formula  symmetry  theory  result  experimental value
57R-SiC  R3m  r²SCAN  ordinary index of refraction n_o (E ⊥ c) 2.558; refractive index for light polarized along the c axis 2.595  SiC (carborundum): refractive index = 2.654 (at 589 nm, in the basal plane); SiC (moissanite, hexagonal, P63mc): refractive index = 2.69 (single crystal, at 589 nm, along c)
tetragonal Ag2BeSnSe4  I-4  r2SCAN and r2SCAN+rVV10  ordinary index of refraction n_o (E ⊥ c) 2.877; refractive index for light polarized along the c axis 2.879  -
orthorhombic AgAlP2S6  Fdd2  r²SCAN  n (E ∥ a) 2.106; n (E ∥ b) 2.239; refractive index for light polarized along the c axis 2.429  -
SrAu2GeSe2S2  C2  r²SCAN  n (E ∥ b) 2.417; refractive index n for polarisation along θ = 60° from z, φ = 0° from x 2.590; refractive index n for polarisation along θ = 30° from z, φ = 180° from x 2.780  -
triclinic Sr4Sn4O11  P1  r²SCAN  refractive index n for polarisation along θ = 4° from z, φ = −147° from x 2.132; refractive index n for polarisation along θ = 86° from z, φ = 34° from x 2.301; refractive index n for polarisation along θ = 90° from z, φ = −56° from x 2.311  -
hexagonal BaPtO3  P63mc  r²SCAN  ordinary index of refraction n_o (E ⊥ c) 1.966; refractive index for light polarized along the c axis 2.519  -
Sr2MgSb2  Cmc21  r²SCAN  n (E ∥ a) 2.928; n (E ∥ b) 2.861; refractive index for light polarized along the c axis 2.875  -
monoclinic Ag2Mo3Te3O16  C2  r²SCAN  n (E ∥ b) 2.136; refractive index n for polarisation along θ = 50° from z, φ = 0° from x 2.176; refractive index n for polarisation along θ = 40° from z, φ = 180° from x 2.262  -
hexagonal SrHfSi3O9  P-6c2  r²SCAN  ordinary index of refraction n_o (E ⊥ c) 1.663; refractive index for light polarized along the c axis 1.677  -
rhombohedral BaB2O4  R3c  r²SCAN  ordinary index of refraction n_o (E ⊥ c) 1.679; refractive index for light polarized along the c axis 1.561  refractive index = 1.6674 (single crystal, at 643.85 nm, in the basal plane), refractive index = 1.539 (β, single crystal, at 1079.5 nm, along c)
trigonal MgCdS2  P3m1  r²SCAN  ordinary index of refraction n_o (E ⊥ c) 2.118; refractive index for light polarized along the c axis 2.126  -
monoclinic ZrTi2O6  Cm  r²SCAN  refractive index n for polarisation along θ = 26° from z, φ = 180° from x 2.248; refractive index n for polarisation along θ = 64° from z, φ = 0° from x 2.355; n (E ∥ b) 2.362  -
hexagonal Ca3C3Se  P-6m2  r²SCAN  ordinary index of refraction n_o (E ⊥ c) 2.149; refractive index for light polarized along the c axis 2.530  -
triclinic BaGa2GeS6  P1  r²SCAN  refractive index n for polarisation along θ = 44° from z, φ = −122° from x 2.269; refractive index n for polarisation along θ = 84° from z, φ = 142° from x 2.286; refractive index n for polarisation along θ = 46° from z, φ = 46° from x 2.342  -
tetragonal MgZnSnSe4  I-4  r²SCAN  ordinary index of refraction n_o (E ⊥ c) 2.464; refractive index for light polarized along the c axis 2.560  -
Ca2ZnAsP  Cmc21  r²SCAN  n (E ∥ a) 3.003; n (E ∥ b) 2.951; refractive index for light polarized along the c axis 2.943  -